Relaxed structures from a DFT study of these cases, among others:
- a parallel bilayer of MgBr2 on GaSe in AbbA BcA stacking; sites lettered from the bottom, anions in capitals, strained to a common lattice
- a parallel bilayer of MgBr2 on GaSe in AbbA CaB stacking; sites lettered from the bottom, anions in capitals, strained to a common lattice
- a parallel bilayer of MgBr2 on GaSe midway between AbbA BcA and AbbA CaB stacking; sites lettered from the bottom, anions in capitals, strained to a common lattice
- a parallel bilayer of MgBr2 on GaSe in AbbA AbC stacking; sites lettered from the bottom, anions in capitals, strained to a common lattice
- a parallel bilayer of MgBr2 on GaSe sliding from AbbA BcA to AbbA CaB stacking; sites lettered from the bottom, anions in capitals, strained to a common lattice
- a parallel bilayer of MgBr2 on GaSe with its upper layer shifted 1/6 of the cell's long diagonal from AbbA AbC stacking; sites lettered from the bottom, anions in capitals, strained to a common lattice
- a parallel bilayer of MgBr2 on GaSe with its upper layer shifted 5/12 of the cell's long diagonal from AbbA AbC stacking; sites lettered from the bottom, anions in capitals, strained to a common lattice
- a parallel bilayer of MgBr2 on GaSe with its upper layer shifted 7/12 of the cell's long diagonal from AbbA AbC stacking; sites lettered from the bottom, anions in capitals, strained to a common lattice

They can include metastable forms, forms that only their symmetry keeps from distorting, and reference structures, such as a clean host or a free molecule. Many lattices were held, and may come from another functional.

A free-standing sheet (2 Br, 2 Ga, 1 Mg and 2 Se atoms), relaxed in r2SCAN+rVV10:
7
Lattice="3.2681 -1.8868 0 3.2681 1.8868 0 0 0 25" pbc="T T F"
Se 0 0 6.658
Ga 2.179 0 7.81
Ga 2.179 0 10.243
Se 0 0 11.396
Br 0 0 15.329
Mg 2.179 0 16.846
Br 4.357 0 18.363

A free-standing sheet (2 Br, 2 Ga, 1 Mg and 2 Se atoms), relaxed in r2SCAN+rVV10 with the layers' lateral shift held:
7
Lattice="3.2681 -1.8868 0 3.2681 1.8868 0 0 0 25" pbc="T T F"
Se 0.009 0 6.778
Ga 2.187 0 7.93
Ga 2.172 0 10.363
Se 6.526 0 11.516
Br 1.098 0 15.196
Mg 3.266 0 16.713
Br 5.441 0 18.229

A free-standing sheet (2 Br, 2 Ga, 1 Mg and 2 Se atoms), relaxed in r2SCAN+rVV10:
7
Lattice="3.2681 -1.8868 0 3.2681 1.8868 0 0 0 25" pbc="T T F"
Se 0 0 6.965
Ga 2.179 0 8.118
Ga 2.179 0 10.551
Se 0 0 11.703
Br 2.179 0 15.034
Mg 4.357 0 16.55
Br 0 0 18.066

A free-standing sheet (2 Br, 2 Ga, 1 Mg and 2 Se atoms), relaxed in r2SCAN+rVV10 with the layers' lateral shift held:
7
Lattice="3.2681 -1.8868 0 3.2681 1.8868 0 0 0 25" pbc="T T F"
Se 6.532 0 6.93
Ga 2.175 0 8.082
Ga 2.183 0 10.515
Se 0.005 0 11.667
Br 2.719 0 15.059
Mg 4.903 0 16.575
Br 0.548 0 18.091

A free-standing sheet (2 Br, 2 Ga, 1 Mg and 2 Se atoms), relaxed in r2SCAN+rVV10 with the layers' lateral shift held:
7
Lattice="3.2681 -1.8868 0 3.2681 1.8868 0 0 0 25" pbc="T T F"
Se 6.535 0 6.906
Ga 2.178 0 8.058
Ga 2.18 0 10.491
Se 0 0 11.644
Br 3.266 0 15.083
Mg 5.447 0 16.599
Br 1.091 0 18.115

A free-standing sheet (2 Br, 2 Ga, 1 Mg and 2 Se atoms), relaxed in r2SCAN+rVV10 with the layers' lateral shift held:
7
Lattice="3.2681 -1.8868 0 3.2681 1.8868 0 0 0 25" pbc="T T F"
Se 0.003 0 6.929
Ga 2.181 0 8.082
Ga 2.177 0 10.515
Se 6.532 0 11.667
Br 3.815 0 15.059
Mg 5.991 0 16.575
Br 1.632 0 18.091

A free-standing sheet (2 Br, 2 Ga, 1 Mg and 2 Se atoms), relaxed in r2SCAN+rVV10:
7
Lattice="3.2681 -1.8868 0 3.2681 1.8868 0 0 0 25" pbc="T T F"
Se 0 0 6.966
Ga 2.179 0 8.118
Ga 2.179 0 10.551
Se 0 0 11.703
Br 4.357 0 15.034
Mg 0 0 16.55
Br 2.179 0 18.066

A free-standing sheet (2 Br, 2 Ga, 1 Mg and 2 Se atoms), relaxed in r2SCAN+rVV10 with the layers' lateral shift held:
7
Lattice="3.2681 -1.8868 0 3.2681 1.8868 0 0 0 25" pbc="T T F"
Se 6.528 0 6.776
Ga 2.172 0 7.928
Ga 2.184 0 10.362
Se 0.009 0 11.514
Br 5.44 0 15.198
Mg 1.091 0 16.715
Br 3.273 0 18.231

A free-standing sheet (2 Br, 2 Ga, 1 Mg and 2 Se atoms), relaxed in rev-vdW-DF2:
7
Lattice="3.2909 -1.9 0 3.2909 1.9 0 0 0 26" pbc="T T F"
Se 0 0 7.148
Ga 2.194 0 8.323
Ga 2.194 0 10.775
Se 0 0 11.952
Br 0 0 15.813
Mg 2.194 0 17.338
Br 4.388 0 18.862

A free-standing sheet (2 Br, 2 Ga, 1 Mg and 2 Se atoms), relaxed in rev-vdW-DF2 with the layers' lateral shift held:
7
Lattice="3.2909 -1.9 0 3.2909 1.9 0 0 0 26" pbc="T T F"
Se 0.011 0 7.269
Ga 2.205 0 8.444
Ga 2.185 0 10.896
Se 6.569 0 12.072
Br 1.106 0 15.68
Mg 3.288 0 17.205
Br 5.478 0 18.728

A free-standing sheet (2 Br, 2 Ga, 1 Mg and 2 Se atoms), relaxed in rev-vdW-DF2:
7
Lattice="3.2909 -1.9 0 3.2909 1.9 0 0 0 26" pbc="T T F"
Se 0 0 7.444
Ga 2.194 0 8.619
Ga 2.194 0 11.071
Se 0 0 12.247
Br 2.194 0 15.536
Mg 4.388 0 17.06
Br 0 0 18.583

A free-standing sheet (2 Br, 2 Ga, 1 Mg and 2 Se atoms), relaxed in rev-vdW-DF2 with the layers' lateral shift held:
7
Lattice="3.2909 -1.9 0 3.2909 1.9 0 0 0 26" pbc="T T F"
Se 6.576 0 7.413
Ga 2.188 0 8.588
Ga 2.2 0 11.04
Se 0.006 0 12.216
Br 2.738 0 15.553
Mg 4.938 0 17.078
Br 0.552 0 18.601

A free-standing sheet (2 Br, 2 Ga, 1 Mg and 2 Se atoms), relaxed in rev-vdW-DF2 with the layers' lateral shift held:
7
Lattice="3.2909 -1.9 0 3.2909 1.9 0 0 0 26" pbc="T T F"
Se 6.58 0 7.395
Ga 2.192 0 8.57
Ga 2.196 0 11.021
Se 0.001 0 12.197
Br 3.289 0 15.571
Mg 5.485 0 17.095
Br 1.098 0 18.618

A free-standing sheet (2 Br, 2 Ga, 1 Mg and 2 Se atoms), relaxed in rev-vdW-DF2 with the layers' lateral shift held:
7
Lattice="3.2909 -1.9 0 3.2909 1.9 0 0 0 26" pbc="T T F"
Se 0.004 0 7.416
Ga 2.198 0 8.591
Ga 2.191 0 11.042
Se 6.576 0 12.218
Br 3.842 0 15.55
Mg 6.033 0 17.075
Br 1.644 0 18.598

A free-standing sheet (2 Br, 2 Ga, 1 Mg and 2 Se atoms), relaxed in rev-vdW-DF2:
7
Lattice="3.2909 -1.9 0 3.2909 1.9 0 0 0 26" pbc="T T F"
Se 0 0 7.451
Ga 2.194 0 8.625
Ga 2.194 0 11.077
Se 0 0 12.253
Br 4.388 0 15.528
Mg 0 0 17.052
Br 2.194 0 18.575

A free-standing sheet (2 Br, 2 Ga, 1 Mg and 2 Se atoms), relaxed in rev-vdW-DF2 with the layers' lateral shift held:
7
Lattice="3.2909 -1.9 0 3.2909 1.9 0 0 0 26" pbc="T T F"
Se 6.572 0 7.268
Ga 2.184 0 8.443
Ga 2.201 0 10.895
Se 0.012 0 12.071
Br 5.477 0 15.681
Mg 1.099 0 17.206
Br 3.297 0 18.729

A free-standing sheet (2 Br, 2 Ga, 1 Mg and 2 Se atoms), relaxed in optB86b-vdW:
7
Lattice="3.2833 -1.8956 0 3.2833 1.8956 0 0 0 26" pbc="T T F"
Se 0 0 7.15
Ga 2.189 0 8.328
Ga 2.189 0 10.775
Se 0 0 11.954
Br 0 0 15.803
Mg 2.189 0 17.332
Br 4.378 0 18.858

A free-standing sheet (2 Br, 2 Ga, 1 Mg and 2 Se atoms), relaxed in optB86b-vdW with the layers' lateral shift held:
7
Lattice="3.2833 -1.8956 0 3.2833 1.8956 0 0 0 26" pbc="T T F"
Se 0.012 0 7.27
Ga 2.201 0 8.448
Ga 2.179 0 10.894
Se 6.553 0 12.073
Br 1.104 0 15.671
Mg 3.281 0 17.199
Br 5.465 0 18.725

A free-standing sheet (2 Br, 2 Ga, 1 Mg and 2 Se atoms), relaxed in optB86b-vdW:
7
Lattice="3.2833 -1.8956 0 3.2833 1.8956 0 0 0 26" pbc="T T F"
Se 0 0 7.444
Ga 2.189 0 8.621
Ga 2.189 0 11.068
Se 0 0 12.246
Br 2.189 0 15.529
Mg 4.378 0 17.056
Br 0 0 18.582

A free-standing sheet (2 Br, 2 Ga, 1 Mg and 2 Se atoms), relaxed in optB86b-vdW with the layers' lateral shift held:
7
Lattice="3.2833 -1.8956 0 3.2833 1.8956 0 0 0 26" pbc="T T F"
Se 6.56 0 7.412
Ga 2.183 0 8.589
Ga 2.195 0 11.036
Se 0.007 0 12.215
Br 2.732 0 15.547
Mg 4.926 0 17.075
Br 0.55 0 18.601

A free-standing sheet (2 Br, 2 Ga, 1 Mg and 2 Se atoms), relaxed in optB86b-vdW with the layers' lateral shift held:
7
Lattice="3.2833 -1.8956 0 3.2833 1.8956 0 0 0 26" pbc="T T F"
Se 6.565 0 7.393
Ga 2.187 0 8.57
Ga 2.191 0 11.017
Se 0.001 0 12.195
Br 3.282 0 15.566
Mg 5.473 0 17.093
Br 1.096 0 18.619

A free-standing sheet (2 Br, 2 Ga, 1 Mg and 2 Se atoms), relaxed in optB86b-vdW with the layers' lateral shift held:
7
Lattice="3.2833 -1.8956 0 3.2833 1.8956 0 0 0 26" pbc="T T F"
Se 0.004 0 7.414
Ga 2.193 0 8.591
Ga 2.186 0 11.038
Se 6.561 0 12.216
Br 3.833 0 15.545
Mg 6.019 0 17.072
Br 1.64 0 18.599

A free-standing sheet (2 Br, 2 Ga, 1 Mg and 2 Se atoms), relaxed in optB86b-vdW:
7
Lattice="3.2833 -1.8956 0 3.2833 1.8956 0 0 0 26" pbc="T T F"
Se 0 0 7.451
Ga 2.189 0 8.628
Ga 2.189 0 11.075
Se 0 0 12.252
Br 4.378 0 15.52
Mg 0 0 17.047
Br 2.189 0 18.573

A free-standing sheet (2 Br, 2 Ga, 1 Mg and 2 Se atoms), relaxed in optB86b-vdW with the layers' lateral shift held:
7
Lattice="3.2833 -1.8956 0 3.2833 1.8956 0 0 0 26" pbc="T T F"
Se 6.556 0 7.269
Ga 2.179 0 8.447
Ga 2.197 0 10.894
Se 0.013 0 12.072
Br 5.464 0 15.672
Mg 1.097 0 17.2
Br 3.289 0 18.726

A free-standing sheet (2 Br, 2 Ga, 1 Mg and 2 Se atoms), relaxed in LDA:
7
Lattice="3.2238 -1.8613 0 3.2238 1.8613 0 0 0 25" pbc="T T F"
Se 0 0 6.728
Ga 2.149 0 7.888
Ga 2.149 0 10.292
Se 0 0 11.453
Br 0 0 15.253
Mg 2.149 0 16.764
Br 4.298 0 18.273

A free-standing sheet (2 Br, 2 Ga, 1 Mg and 2 Se atoms), relaxed in LDA with the layers' lateral shift held:
7
Lattice="3.2238 -1.8613 0 3.2238 1.8613 0 0 0 25" pbc="T T F"
Se 0.006 0 6.847
Ga 2.155 0 8.006
Ga 2.144 0 10.41
Se 6.44 0 11.571
Br 1.08 0 15.121
Mg 3.222 0 16.632
Br 5.369 0 18.141

A free-standing sheet (2 Br, 2 Ga, 1 Mg and 2 Se atoms), relaxed in LDA:
7
Lattice="3.2238 -1.8613 0 3.2238 1.8613 0 0 0 25" pbc="T T F"
Se 0 0 7.047
Ga 2.149 0 8.207
Ga 2.149 0 10.611
Se 0 0 11.773
Br 2.149 0 14.938
Mg 4.298 0 16.449
Br 0 0 17.958

A free-standing sheet (2 Br, 2 Ga, 1 Mg and 2 Se atoms), relaxed in LDA with the layers' lateral shift held:
7
Lattice="3.2238 -1.8613 0 3.2238 1.8613 0 0 0 25" pbc="T T F"
Se 6.442 0 7.009
Ga 2.144 0 8.168
Ga 2.154 0 10.573
Se 0.006 0 11.734
Br 2.683 0 14.967
Mg 4.837 0 16.478
Br 0.54 0 17.987

A free-standing sheet (2 Br, 2 Ga, 1 Mg and 2 Se atoms), relaxed in LDA with the layers' lateral shift held:
7
Lattice="3.2238 -1.8613 0 3.2238 1.8613 0 0 0 25" pbc="T T F"
Se 6.446 0 6.983
Ga 2.148 0 8.143
Ga 2.151 0 10.547
Se 0.001 0 11.708
Br 3.222 0 14.994
Mg 5.374 0 16.505
Br 1.076 0 18.014

A free-standing sheet (2 Br, 2 Ga, 1 Mg and 2 Se atoms), relaxed in LDA with the layers' lateral shift held:
7
Lattice="3.2238 -1.8613 0 3.2238 1.8613 0 0 0 25" pbc="T T F"
Se 0.003 0 7.009
Ga 2.152 0 8.169
Ga 2.147 0 10.573
Se 6.443 0 11.734
Br 3.763 0 14.967
Mg 5.91 0 16.478
Br 1.611 0 17.987

A free-standing sheet (2 Br, 2 Ga, 1 Mg and 2 Se atoms), relaxed in LDA:
7
Lattice="3.2238 -1.8613 0 3.2238 1.8613 0 0 0 25" pbc="T T F"
Se 0 0 7.051
Ga 2.149 0 8.211
Ga 2.149 0 10.615
Se 0 0 11.776
Br 4.298 0 14.934
Mg 0 0 16.444
Br 2.149 0 17.953

A free-standing sheet (2 Br, 2 Ga, 1 Mg and 2 Se atoms), relaxed in LDA with the layers' lateral shift held:
7
Lattice="3.2238 -1.8613 0 3.2238 1.8613 0 0 0 25" pbc="T T F"
Se 6.442 0 6.844
Ga 2.144 0 8.004
Ga 2.153 0 10.408
Se 0.007 0 11.569
Br 5.369 0 15.124
Mg 1.076 0 16.635
Br 3.227 0 18.144

A free-standing sheet (2 Br, 2 Ga, 1 Mg and 2 Se atoms), relaxed in r2SCAN+rVV10 with the layers' lateral shift held:
7
Lattice="3.2681 -1.8868 0 3.2681 1.8868 0 0 0 25" pbc="T T F"
Se 3.267 1.878 6.851
Ga 2.177 -0.009 8.004
Ga 2.18 0.007 10.437
Se 3.269 -1.876 11.589
Br 3.266 0.464 15.131
Mg 5.447 0.474 16.648
Br 1.09 0.477 18.164
